Calculated properties

clean Ru(0001), F atom (bonded to Si, and to Ru of the surface) of intact adsorbed SiMe3F, adsorbed at an areal density of 0.99/nm²
functional: PBEsol ΔSCF on r2SCAN+rVV10 geometries
remark: not checked against measurements; at best metastable, as a reacted form is lower
core-level F 1s binding-energy shift (relative to F bonded to Si in gaseous SiMe3F, after adding the adsorbate-free surface's work function): -0.85 eV

H-saturated Si(001)-(2×1) surface, reaction Ga(CH3)3(g) + H* → Ga(CH3)2* + CH4(g) (exchange with a surface group; the two bonds swap partners) at a surface Si atom, lateral cell size 2.36 nm²
functional: transition-state theory on HSE06-D3(BJ)//r2SCAN+rVV10 with a ωB97M-V cluster correction
remark: not checked against measurements
log10 of the gas-surface reaction rate per available site (s⁻¹) at a reactant partial pressure of 1 Torr and 400 °C: -6.1
log10 of the gas-surface reaction rate per available site (s⁻¹) at a reactant partial pressure of 1 Torr and 600 °C: -4.4
log10 of the gas-surface reaction rate per available site (s⁻¹) at a reactant partial pressure of 1 Torr and 800 °C: -3.3
log10 of the gas-surface reaction rate per available site (s⁻¹) at a reactant partial pressure of 1 Torr and 1000 °C: -2.5
log10 surface reaction rate constant (s⁻¹, from the adsorbed state, 400 °C): 1.8
log10 surface reaction rate constant (s⁻¹, from the adsorbed state, 600 °C): 4.1

aqueous cleavage of the B-N bond of B(OH)2-NHB(NH2)2 (a cluster model of boron nitride) by OH⁻, 3 additional explicit water molecules, 1 M etchant, associative mechanism
functional: PBE0-D3(BJ)/SMD//B3LYP-D4
remark: this method missed its lab check; the change with temperature is unreliable
log10 of the per-bond transition state theory rate in s⁻¹ at 80 °C in 1 M etchant: 1.8

dried amorphous SiO2, with strained, exposed Si and 1.4 free OH per nm², O atom (bonded to Mo) of intact adsorbed MoOCl4, coverage 0.69 per nm²
functional: r2SCAN ΔSCF on r2SCAN+rVV10 geometries
remark: its lab check passed, but had no case like this; one small patch, and a learned potential made the glass; the surface is metastable, as it has a lower form; at best metastable, as a reacted form is lower; less sure, as electrons probably drifted into a level that the hole pulls down
binding energy E_b of the oxygen 1s level with respect to the vacuum level of the surface without adsorbates (calibrated to one measured line): 538.55 eV
O 1s core-level shift with respect to the substrate line: 0.38 eV
O 1s final-state shift vs. the substrate line: -2.03 eV

MoCl4 adsorbed on Mo(110)
functional: rev-vdW-DF2
remark: some starts fell apart, so it may be short-lived
ΔZPE_ads: 0.02 eV
q_ads (Bader): -1.57 e
work function change upon adsorption at one adsorbate per 1.12 nm²: -0.21 eV
highest harmonic wavenumber of the adsorbate: 299 cm^-1

bare Ru(0001) versus methylated amorphous SiO2 (a model of SiOCH), with 2.8 Si-CH3 and 1.4 OH per nm², initial uptake of bis(ethylcyclopentadienyl)ruthenium after the inhibitor trimethoxy(propyl)silane (100 Pa; a full layer wherever it stays), precursor at 10 Pa
functional: transition-state theory on rev-vdW-DF2//r2SCAN+rVV10 (no better than guessing on published processes)
remark: this method missed its lab check on sticking probabilities; first steps on ideal surfaces, not a film's selectivity; one patch of a glass that a learned potential made; the slab may have a lower form; this approach missed its lab check on selectivity; uptake on Ru(0001) is rough; uptake on SiOCH may be too high
log10 of the Ru(0001)/SiOCH uptake rate ratio at 250 °C: 1.7
log10 of the Ru(0001)/SiOCH uptake rate ratio at 350 °C: 0.7

amorphous gallium zinc oxide with an atomic Ga:Zn ratio of 2:1, O atom (bonded to 3 Ga; 3.67 Å from the defect) at an O vacancy (charge +2; the missing O was bonded to 3 Ga; nearest metals Ga at 2.2 Å, Ga at 2.2 Å, Ga at 2.8 Å, Ga at 3.3 Å and Zn at 3.4 Å)
functional: HSE06 on r2SCAN geometries
remark: such values missed their lab check; a learned potential made the glass; includes a lasting rearrangement of the glass
¹⁷O C_Q: 4.88 MHz

decomposition Pt(CH2CHCH2)2* → Pt(CH2CHCH2)(CH2CHCH)* + H* over Si-terminated PtSi(011), indexed with b < a < c
functional: RPBE//rev-vdW-DF2
remark: this method puts whole depositions too far uphill
Δ_rE for separately adsorbed species: -0.20 eV

diamond-cubic Ge (Fd-3m), In on Ge's site, at the measured lattice, charge -1, atom: Ge with 3 Ge at 2.43 Å and 1 In at 2.55 Å, 2.6 Å from the defect
functional: r2SCAN ΔSCF
remark: such values missed their lab check; one k-point can split like atoms by about 0.3 eV
binding-energy shift of the Ge 2p photoemission peak from its position in the defect-free material: -0.61 eV
initial-state Ge 2p binding-energy shift with respect to the pristine crystal: -0.59 eV
final-state relaxation contribution to the Ge 2p BE shift from the perfect-lattice value: -0.02 eV

reaction 6 Al(CH3CH(CH2)CH3)3(g) + Ru(tmm)(CO)3(g) → RuAl6(s) + 7 CH3CH(CH3)CH3(g) + 12 CH3C(CH2)CH3(g) + 3 CO(g) + H2(g), tmm: trimethylenemethane
functional: RPBE//rev-vdW-DF2
remark: this method missed its lab check, putting depositions too far uphill
electronic contribution to the reaction energy: -2.08 eV
Gibbs free energy change at 200 °C for gaseous reactants and products each at 1 bar: -14.51 eV
Gibbs free energy change at 300 °C for gaseous reactants and products each at 1 bar: -16.90 eV
Gibbs free energy change at 400 °C for gaseous reactants and products each at 1 bar: -19.26 eV

TiN (Fm-3m), Ag on Ti's site
functional: RPBE on r2SCAN geometries
remark: not checked against measurements
Ag impurity formation energy, referenced to bulk Ag and bulk Ti: 6.42 eV

amorphous indium gallium zinc oxide with an atomic ratio of In:Ga:Zn = 2:3:1, O atom (neighbours Ga at 1.87 Å (which has 3 O), Ga at 1.87 Å (4 O), Ga at 1.96 Å (4 O); 3.08 Å from the defect) at an O vacancy (charge +1; the missing O was bonded to 2 In and 2 Ga; nearest metals Ga at 1.8 Å, Ga at 2.1 Å, In at 2.2 Å, In at 2.5 Å and Zn at 3.3 Å)
functional: HSE06 on r2SCAN geometries
remark: a learned potential made the glass; this form is never the stable one in HSE06
s contribution to the local spin moment in the PAW sphere: 0.007 electrons
p-orbital spin population in the atom's PAW sphere: 0.033 electrons

InGaZnO4 (P2/m), Li on Zn's site, Ga and Zn ordered in rows, charge 0, spin 1/2, about C1 symmetry, nucleus: In with 6 O at 2.14 to 2.26 Å, 3.11 Å from the atom with the most spin
functional: DD-PBE0 on HSE06 geometries
e²Qq/h of ¹¹⁵In: 209 MHz
integrated spin magnetization in the atom's Voronoi volume: -0.003 electrons

an isolated pair of neutral Au and Bi atoms, lowest electronic state found, spin-unrestricted
functional: scalar-relativistic r2SCAN
remark: spin-contaminated, so the true ground state's may differ
excess of α over β electrons at an interatomic distance of 0.6 Å: 2

CHCHC(CHC)CHCH + O → CHCHC(CHC)CHC + OH reaction with all species adsorbed on Ni(111)
functional: optB88-vdW//rev-vdW-DF2
remark: the same calculation in rev-vdW-DF2 missed its lab check
energy barrier measured from the isolated adsorbed reactants: 1.40 eV

Rh(C2H4)2(acac) adsorbed on Rh(111) precovered with 23.5 B per nm², 1.57 nm² cell, acac: acetylacetonate
functional: rev-vdW-DF2
remark: an adsorbed state may be short-lived; the layer has a lower arrangement that the search missed; the search may have missed a lower arrangement of the layer
q_ads (Bader): 0.09 e
ΔΦ (after minus before adsorption): -1.19 eV
highest harmonic wavenumber of the adsorbate: 3135 cm^-1

amorphous indium gallium zinc oxide with an atomic ratio of In:Ga:Zn = 2:1:1, In atom (bonded to 5 O; 2.51 Å from the defect) at interstitial H (charge -1; as a hydroxyl; nearest metals In at 2.5 Å, In at 2.7 Å, Zn at 2.8 Å, Zn at 2.8 Å and In at 2.9 Å)
functional: HSE06 on r2SCAN geometries
remark: such values missed their lab check, which had only other elements; a learned potential made the glass; the structure isn't a minimum in HSE06; metals trap two of the electrons, and in HSE06 such forms are almost never as stable as charge +1; includes a lasting rearrangement of the glass
¹¹⁵In NQCC (C_Q): -211 MHz

4H-SiC(0001) with single-bilayer steps and hydrogen passivation everywhere but the reaction site, reaction SiH2Cl2(g) → SiHCl2* + H* (dissociative adsorption) at two neighbouring atoms of a step's edge (bare C and bare C), lateral cell area of 2.62 nm²
functional: r2SCAN+rVV10
remark: not checked against measurements
precursor-state adsorption energy before reaction (negative = bound): -0.29 eV
reaction energy relative to the separated reactants: -3.61 eV

LaOs2Si2 (I4/mmm), (001)-oriented single crystal, current in the (001) plane at 90° to [100], completely diffuse boundary scattering at the surfaces
functional: r2SCAN + a Boltzmann size-effect model
remark: not checked against measurements; its bulk resistivity comes from a calculation that missed its lab check
resistivity of a 5 nm wide square wire at 295 K: 79.6 μΩ-cm
resistivity of a 10 nm wide square wire at 295 K: 52.6 μΩ-cm
resistivity of a 20 nm wide square wire at 295 K: 38.9 μΩ-cm

the aqueous cleavage of the Si-Si bond of SiH2-SiH2 in the ring SiH2(SiH2)3 (a cluster model of amorphous silicon) by HF, 3 further explicit waters, etchant at 1 mol/L, associative path
functional: r2SCAN-D4/SMD//B3LYP-D4
remark: this method missed its lab check
Gibbs free energy of activation ΔG‡ at 25 °C for the greatest climb from the reactants or any previously reached minimum: 68.1 kJ/mol
log10 of the per-bond transition state theory rate in s⁻¹ at 25 °C in 1 M etchant: 0.9

reaction 1/3 [CuCl]3(g) → Cu(s) + 1/2 Cl2(g)
functional: optB88-vdW//rev-vdW-DF2
remark: this method missed its lab check, putting depositions too far uphill
electronic contribution to the reaction energy: 0.66 eV
Gibbs free energy change at 200 °C for gaseous reactants and products each at 1 bar: 0.63 eV
Gibbs free energy change at 300 °C for gaseous reactants and products each at 1 bar: 0.62 eV
Gibbs free energy change at 400 °C for gaseous reactants and products each at 1 bar: 0.61 eV

solution-phase reaction H2O + SiH(OH)3 → Si(OH)4 + H2 (solvent: water), 1 M undissociated species in pure water, implicit solvent only
functional: ωB97M-V/SMD//B3LYP-D4
remark: checked against only a few measurements
Gibbs free energy of reaction at 25 °C: -88.4 kJ/mol
E_el(products) − E_el(reactants): -77.0 kJ/mol

bare C54-TiSi2(001) surface relative to amorphous SiO2 (OH density 4.1 nm⁻²), initial uptake of tricarbonyl(trimethylenemethane)ruthenium after the inhibitor butylphosphonic acid (100 Pa; a layer with a one-molecule gap in each cell wherever it stays), precursor pressure of 10 Pa
functional: transition-state theory on r2SCAN+rVV10 (no better than guessing on published processes)
remark: this method missed its lab check on sticking probabilities; first steps on ideal surfaces, not a film's selectivity; one patch of a glass that a learned potential made; the reference surface relaxed to a lower form; the slab has a lower form; this approach missed its lab check on selectivity; uptake on SiO2 may be too high; uptake on TiSi2(001) is rough
decades of uptake selectivity, TiSi2(001) over SiO2, at 350 °C: -1.4

H⁻ production by DEA to gas-phase TaH2Cl2 with TaHCl2 as the neutral fragment
functional: ωB97M-V//ωB97X-D3(BJ)
remark: not checked against measurements
E_th (thermochemical, 0 K): 2.25 eV